| compound | system | method | remark | result |
|---|---|---|---|---|
| gaseous Si(NEt2) | name: (diethylamido)silicon | G0W0@ωB97X-D3(BJ)//ωB97X-D3(BJ) | not checked against measurements | ionisation energy of occupied level 13, counted from the highest, degenerate levels grouped 16.4 eV; ionisation energy of occupied level 14, counted from the highest, degenerate levels grouped 17.3 eV; ionisation energy of occupied level 15, counted from the highest, degenerate levels grouped 19.4 eV; ionisation energy of occupied level 16, counted from the highest, degenerate levels grouped 21.2 eV; ionisation energy of occupied level 17, counted from the highest, degenerate levels grouped 23.4 eV; ionisation energy of occupied level 18, counted from the highest, degenerate levels grouped 24.5 eV |
| a-InZnO (In:Zn = 1:2) | O atom (bonded to 2 In and 2 Zn; to 3 In and 1 Zn without the defect; 2.94 Å from the defect) at an O vacancy (charge +2; the missing O was bonded to 2 In and 2 Zn; nearest metals In at 2.4 Å, In at 2.4 Å, Zn at 2.5 Å, Zn at 2.5 Å and Zn at 2.8 Å) | r²SCAN | such values missed their lab check; a learned potential made the glass; includes a lasting rearrangement of the glass | ¹⁷O QCC (C_Q) -1.78 MHz; electric field gradient asymmetry parameter 0.33 |